{"formula": "planar-constrained hexagonal h-AlN with 4.17% of the cations replaced by Li and 8.33% by Si", "case": "zero pressure, one Al42Si4Li2N48 SQS", "xc": "r2SCAN meta-GGA", "remark": "not checked against measurements", "lattice constant a [Å]": 3.285, "lattice constant c [Å]": 4.125}
{"formula": "the first intermediate in the aqueous cleavage of the Ti-O bond of Ti(OSiH3)2(OH)-OSiH3 (a cluster model of a silicate of Ti) by HF with H3O⁺", "case": "3 further explicit waters, etchant at 1 mol/L, its parts already together, a path on which the metal first binds the new group; at this point: with the bond whole and a new group other than water on the metal", "xc": "B3LYP-D4/C-PCM", "Ti-O distance (bond to the leaving group) [Å]": 1.971, "Ti-F distance (new bond) [Å]": 1.852, "angle between the new bond and the bond to the leaving group [degrees]": 162}
{"formula": "amorphous In-Ga-Zn oxide (In:Ga:Zn = 4:1:1)", "case": "In atom (bonded to 6 O at 2.07 to 2.27 Å), defect-free, quenched sample 7", "xc": "r2SCAN meta-GGA", "remark": "such values missed their lab check, which had only other elements; a learned potential made the glass", "quadrupole coupling C_Q of ¹¹⁵In [MHz]": -225, "field-gradient asymmetry η": 0.79}
{"formula": "the transition state for diffusion of B into the W(110) surface", "case": "1.8 B atoms/nm², between its most stable site up to 2.15 Å deep and that 2.15 to 4.3 Å deep", "xc": "rev-vdW-DF2", "height of B above the clean surface's top atoms [Å]": -2.69, "distance from B to the nearest W [Å]": 2.05, "Bader charge of B [e]": -0.84}
{"formula": "near-interface O vacancy in a-SiO2/β-Ga2O3(-201)", "case": "5.1 Å into the amorphous SiO2 from interface 1, total charge 0, reaction: Si-Si + a free H atom → Si• + H-Si, or a bridge of H", "xc": "HISS + transition-state theory with a kT/h prefactor", "remark": "one path at one site in one model; not checked against measurements", "log10 of the zero-point-corrected reverse rate per second (at 125 °C)": -2.3, "log10 of the zero-point-corrected reverse rate per second (at 400 °C)": 4.2}
{"formula": "formation of RhHClF(CO) from RhCl(CO) and HF by gas-phase oxidative addition", "xc": "PBE0-D3(BJ)//ωB97X-D3(BJ)", "remark": "the same calculation in ωB97M-V missed its lab check on transition metals' reaction enthalpies", "reaction enthalpy at 298 K [kJ/mol]": -9.1}
{"formula": "gas-phase reaction Al(C2H5)(CH3O)2 + CH3OH → Al(CH3O)3 + C2H6", "xc": "transition-state theory with Eckart tunneling on r²SCAN-D4//ωB97X-D3(BJ)", "remark": "the same calculation in ωB97M-V missed its lab check on rates; overstated, as the saddle lies below the reactants", "log10 of the rate constant in cm³ molecule⁻¹ s⁻¹ (100 °C, high-pressure limit)": -10.6, "log10 of the rate constant in cm³ molecule⁻¹ s⁻¹ (200 °C, high-pressure limit)": -11.4, "log10 of the rate constant in cm³ molecule⁻¹ s⁻¹ (300 °C, high-pressure limit)": -12.0, "log10 of the rate constant in cm³ molecule⁻¹ s⁻¹ (400 °C, high-pressure limit)": -12.3}
{"formula": "otherwise H-terminated Ge(001)-(2×1)", "case": "reaction GeCl4(g) → GeCl3* + Cl* (dissociative adsorption) at the two atoms of one dimer (bare Ge and bare Ge), periodic surface cell, 2.56 nm²", "xc": "r²SCAN+rVV10", "Ge-Ge distance at the transition state (a bond that the reaction forms) [Å]": 3.40, "Cl-Ge distance at the transition state (a bond that the reaction forms) [Å]": 2.60, "Ge-Cl distance at the transition state (a bond that the reaction breaks) [Å]": 2.23, "lower bound on the transition state's imaginary frequency [cm-1]": 87}
{"formula": "CHNH2* → CNH2* + H* step on Al-terminated D0₂₃-ZrAl3(110)", "xc": "optB88-vdW//rev-vdW-DF2", "remark": "the same calculation in rev-vdW-DF2 missed its lab check", "activation barrier from the adsorbed reactant [eV]": 0.92}
{"formula": "the gas-phase dissociative electron attachment e⁻ + Ti(OMe)4(NHMe2) → Ti(OMe)3(NHMe2) + OCH3⁻", "xc": "ωB97M-V//ωB97X-D3(BJ)", "remark": "not checked against measurements", "thermochemical threshold energy at 0 K [eV]": 2.23}
{"formula": "a Ga vacancy near the interface of pseudomorphic Al0.5Ga0.5N on GaN(0001)", "case": "3.6 Å into the GaN from interface 1, the Ga face, (0001), of GaN against Al0.5Ga0.5N, at a site bonded to 4 N", "xc": "HISS", "remark": "one site in one model; the defect moves or rebonds away from this site; a broken-symmetry spin state; the same calculation in HSE06 missed its lab check", "effective correlation energy U (charge +2) [eV]": -1.06, "effective correlation energy U (charge +1) [eV]": 0.93}
{"formula": "clean Pt(111) surface", "case": "C atom (in C2H5; bonded to 2 H and C, and to Pt of the surface; one of 2 alike) of reacted AlEt3 (split into C2H5Al (on Pt) and 2 × C2H5 (on Pt)), adsorbate coverage of 0.94 per nm²", "xc": "PBEsol ΔSCF on r²SCAN+rVV10 geometries", "remark": "not checked against measurements; other products may be lower", "core-level C 1s binding-energy shift (relative to C bonded to 2 H, C and Al in gaseous AlEt3, after adding the adsorbate-free surface's work function) [eV]": -0.29}
{"formula": "fluorinated wurtzite ZnO(10-10) slab, 11.9 F per nm²", "case": "surface Zn atom (bonded to 3 F and O, and to Cl of the adsorbate; 1.3 Å below the adsorbate-free surface's top heavy atom) beside reacted AlMe2Cl (split into C2H6Al (on F, O and Zn) and Cl (on Zn)), adsorbate coverage of 0.75 per nm²", "xc": "r²SCAN on r²SCAN+rVV10 geometries", "remark": "the surface is metastable, as it has a lower form; other products may be lower", "Bader charge of Zn (ground state) [e]": 1.39, "Bader charge of Zn (with the core hole, counting its charge) [e]": 1.98}
{"formula": "transition state in the aqueous cleavage of the Hf-O bond of Hf(OH)3-OSi(OH)3 (a cluster model of a silicate of Hf) by acid hydrolysis with H3O⁺", "case": "3 further explicit waters, etchant at 1 mol/L, hydrolysis; at this point: Hf-O breaks", "xc": "B3LYP-D4/C-PCM", "Hf-O distance (bond to the leaving group) [Å]": 2.772, "magnitude of the imaginary frequency [cm-1]": 61}
{"formula": "Ru", "sg": "No. 194", "case": "ordered alloy with Be on 1 of 16 Ru sites, P-6m2 Ru15Be cell, zero net charge, [0001] tensile loading, transverse and shear stresses relaxed", "xc": "r2SCAN meta-GGA", "remark": "not checked against measurements; run without spin, though a magnetic state lies lower at the highest stress; earlier instabilities weren't tested; the pure host has one before its peak", "ideal tensile strength (first peak of the true stress) [GPa]": 33.5, "engineering tensile strain at the peak stress [%]": 12.5, "change in the ideal tensile strength from the pure host's [%]": -26.2}
{"formula": "amorphous In-Ga-Zn oxide (In:Ga:Zn = 1:2:1)", "case": "Ga atom (bonded to 4 O; 3.33 Å from the defect) at interstitial H (charge -1; as a hydroxyl; nearest metals Zn at 2.3 Å, Ga at 2.6 Å, In at 2.7 Å, In at 2.7 Å and In at 2.8 Å)", "xc": "LAK on r²SCAN geometries", "remark": "such values missed their lab check; a learned potential made the glass; metals trap two of the electrons, and in HSE06 such forms are almost never as stable as charge +1; includes a lasting rearrangement of the glass; the sign means little, as η is near 1", "quadrupole coupling C_Q of ⁷¹Ga [MHz]": 16.4}
{"formula": "Si- and Ce-codoped o-Hf0.5Zr0.5O2 (Pca2₁), Si at 3.12% and Ce at 3.12% of the cation sublattice", "case": "unstressed, one Hf15Zr15SiCeO64 SQS, uniform polarization inversion, polar → tetragonal → reversed polar", "xc": "DFT-LDA", "remark": "not checked against measurements; the tetragonal structure is distorted", "switching barrier [meV per formula unit]": 34.7, "energy of the reversed state relative to the start, with the dopants left in place [meV per formula unit]": -3.9, "spontaneous polarization (half the charge switched along c) [μC/cm²]": 51.4}
{"formula": "vitreous As2Se3", "case": "reaction Se-Se + H2 → Se-H + H-Se of one molecule with one Se-Se bond, one 2.37 Å target bond screened for a low TS, attacked Se coordinated by 1 Se and 1 As, leaving Se coordinated by 1 Se and 1 As at 86° to the bond", "xc": "rev-vdW-DF2 on r²SCAN+rVV10 geometries", "remark": "not checked against measurements; a learned potential made the glass", "energy of the molecule beside the bond before it reacts (relative to the free gas and the empty glass) [eV]": 0.06}
{"formula": "single-silanol-terminated (101) surface of α-cristobalite SiO2 with a hydroxyl density of 4.9 nm⁻²", "case": "etch step (*O)ZrF3 + HF(g) → *OH + ZrF4(g) (HF breaking the last Zr-O back bond; once the site has reacted with 2 HF; Zr in place of the reacting Si atom; the site also has a dative bond to *OH), supercell cross-section 1.63 nm²", "xc": "r²SCAN+rVV10", "zero-point correction to the adsorption energy before reaction [eV]": 0.08, "zero-point correction to the reaction energy (from the separated reactants to the separated products) [eV]": 0.04}
{"formula": "diamond cubic Si", "sg": "Fd-3m", "case": "Pt on Si's site next to Sn on Si's site, charge +1, spin 1/2, about Cs symmetry, nucleus: Si with 4 Si at 2.34 to 2.36 Å, 6.14 Å from the atom with the most spin, mean of 2 alike", "xc": "HSE06 hybrid DFT", "remark": "the isotropic part lacks core polarization", "isotropic ²⁹Si hyperfine coupling a [MHz]": -19.9, "axial ²⁹Si hyperfine coupling b (A∥ = a + 2b) [MHz]": -5.25}
{"formula": "GaN", "case": "Ge–F complex (Ge_Ga–F_i), charge 0, Cs symmetry, local vibrational mode: the highest of 8 found about its light atoms, mostly of atoms other than the defect's F", "xc": "PBEsol at r²SCAN's lattice", "remark": "further local modes may be missing", "harmonic wavenumber [cm-1]": 783}
{"formula": "gaseous CH2FCHF2", "case": "name: 1,1,2-trifluoroethane", "xc": "binary-encounter-Bethe (BEB) theory on G0W0 levels//ωB97X-D3(BJ)", "remark": "not checked against measurements", "electron energy at the peak of the ionization cross section [eV]": 106}
{"formula": "SiGe (F-43m) with 6.25% of the Ge atoms replaced by Zn (1.5×10²¹ cm⁻³)", "case": "ordered alloy, periodic dopants in charge state q = 0, undoped lattice parameters from r2SCAN, w/o SOC", "xc": "TASK on r²SCAN geometries", "remark": "the same calculation in HSE06 missed its lab check", "calculated change in the band gap on doping (between the host-like band edges) [eV]": -0.242}
{"formula": "amorphous indium gallium oxide with an atomic In:Ga ratio of 1:5", "case": "Ga atom (neighbours O at 1.87, 1.87 and 1.89 Å; nearest metal In at 2.95 Å; 1.66 Å from the defect) with the most spin in its sphere at an O vacancy holding one H (charge 0; as H on metal; the missing O was bonded to 1 In and 2 Ga; nearest metals Ga at 1.7 Å, In at 1.9 Å, Ga at 2.3 Å, Ga at 3.3 Å and In at 3.4 Å)", "xc": "HSE06 on r²SCAN geometries", "remark": "not checked against measurements; a learned potential made the glass; this method's Ga and In couplings were 30 to 70% too small in two measured radicals; the isotropic part lacks core polarization; this form is never the stable one in HSE06", "isotropic ⁶⁹Ga hyperfine coupling [MHz]": 2999, "principal ⁶⁹Ga hyperfine value (smallest in size) [MHz]": 2927, "principal ⁶⁹Ga hyperfine value (middle in size) [MHz]": 2930, "principal ⁶⁹Ga hyperfine value (largest in size) [MHz]": 3139}
{"formula": "bare Co(0001) surface", "case": "ordered monolayer of the phosphonic acid C6H6F9O3P (R-PO(OH)2 → RPO3H* + ½ H2, R = 1H,1H,2H,2H-perfluorohexyl), packing density 3.17 molecules/nm², 1 per supercell", "xc": "rev-vdW-DF2", "remark": "not checked against measurements", "reaction energy per molecule (from the uncoated surface and the gas, negative if favourable) [eV]": -2.00, "reaction energy per area (from the uncoated surface and the gas, negative if favourable) [eV/nm²]": -6.3, "work function of the uncoated surface [eV]": 5.23}
{"formula": "amorphous indium gallium oxide with an atomic In:Ga ratio of 2:1", "case": "O atom (bonded to 2 In and 1 Ga at 1.82 to 2.08 Å), pristine, quenched model 8", "xc": "r2SCAN meta-GGA", "remark": "such values missed their lab check; a learned potential made the glass", "quadrupole coupling C_Q of ¹⁷O [MHz]": 5.78, "field-gradient asymmetry η": 0.17}
{"formula": "BN", "sg": "F-43m", "case": "Pt on B's site", "xc": "r2SCAN meta-GGA", "remark": "the spin is unsure", "unpaired electrons (charge +3)": 0.0, "unpaired electrons (charge +2)": 1, "unpaired electrons (charge 0)": 3, "unpaired electrons (charge -1)": 2, "unpaired electrons (charge -2)": 1, "unpaired electrons (charge -3)": 0.0}
{"formula": "bilayer of MoSSe (S-Mo-Se from the bottom) on MoSSe (Se-Mo-S from the bottom) midway between AbA BcB and AbA CaC stacking", "case": "under a normal load of 4 GPa, stacking sequence read from the bottom, uppercase = anion", "xc": "DFT-LDA", "remark": "not checked against measurements", "energy (enthalpy) relative to AbA BcB stacking [meV per unit cell]": 47.68, "interlayer spacing between the facing atomic planes [Å]": 2.671}
{"formula": "hydroxylated anatase TiO2 (001) facet with 4.7 singly coordinated OH groups per nm²", "case": "surface Ti atom (bonded to 5 O, and to F of the adsorbate; 1.6 Å below the adsorbate-free surface's top heavy atom; one of 3 alike) beside intact adsorbed HfF4, adsorbate coverage of 0.78 per nm²", "xc": "r²SCAN ΔSCF on r²SCAN+rVV10 geometries", "remark": "its lab check passed, but had no case like this; the real surface's full reconstruction is left out; less sure for a transition metal in a compound", "core-level Ti 2p3/2 binding-energy shift (relative to the substrate's own line) [eV]": 0.04, "initial-state part of the Ti 2p3/2 shift (relative to the substrate's own line) [eV]": -0.15, "final-state (screening) part of the Ti 2p3/2 shift (relative to the substrate's own line) [eV]": 0.19}
{"formula": "gaseous MnBr(CO)4", "case": "name: bromotetracarbonylmanganese", "xc": "binary-encounter-Bethe (BEB) theory on G0W0 levels//ωB97X-D3(BJ)", "remark": "not checked against measurements", "electron-impact ionization rate coefficient (Maxwellian electrons, kT = 2 eV) [m³/s]": 5.5e-16, "electron-impact ionization rate coefficient (Maxwellian electrons, kT = 3 eV) [m³/s]": 3.9e-15, "electron-impact ionization rate coefficient (Maxwellian electrons, kT = 5 eV) [m³/s]": 2.4e-14, "electron-impact ionization rate coefficient (Maxwellian electrons, kT = 10 eV) [m³/s]": 1.2e-13}
{"formula": "Ga-site W with added H close to the a-HfO2/a-InGaZnO4 interface", "case": "d_int = 1.4 Å (in a-InGaZnO4, from interface #1)", "xc": "HISS", "remark": "one site in one model; one charge is only metastable; the glass itself may hold the carrier; not checked against measurements", "transition level above valence band of amorphous InGaZnO4 (+1/0) [eV]": 4.07}
{"formula": "clean Cu2O(111)", "case": "etch step CH2F2(g) → CH2F (on 1 Cu) + F (on 1 Cu), with the surface's Cu-Cu and Cu-Cu formed (CH2F2 breaking its C-F bond), supercell cross-section 1.24 nm²", "xc": "rev-vdW-DF2//r²SCAN+rVV10", "remark": "not checked against measurements; a higher saddle may lie on the way; the saddle covers only a later part of the step; the saddle covers only part of the step; the surface is metastable, as it has a lower form", "reverse barrier [eV]": 0.76}